| formula | case | method | remark | result |
|---|---|---|---|---|
| OH-terminated amorphous SiO₂ (4.1 OH nm⁻²) | band of the umbrella of CH3 bonded to O (2 modes per cell) at the reacting site after the step O-H* + SiPh(OMe)3 → O-SiPh(OMe)2* + MeOH, cell area 1.5 nm² | rev-vdW-DF2 | such values missed their lab check in r2SCAN+rVV10; one small patch, and a learned potential made the glass; the product may have lower forms | harmonic vibrational frequency (intensity-weighted average) 1430 1/cm |
| (111) face of silicon with one hydrogen atom chemisorbed on each outermost atom | band of the torsion of CH3 bonded to C (mixed with the Hf-N stretch of N bonded to two C and Hf; torsion of CH3 bonded to N; one mode per cell) at the reacting site after the step Si-H* + Hf(NEtMe)4 → Si-Hf(NEtMe)3* + HNEtMe, cell area 1.2 nm² | rev-vdW-DF2 | the product may have lower forms | harmonic vibrational wavenumber ν̃ 294 1/cm |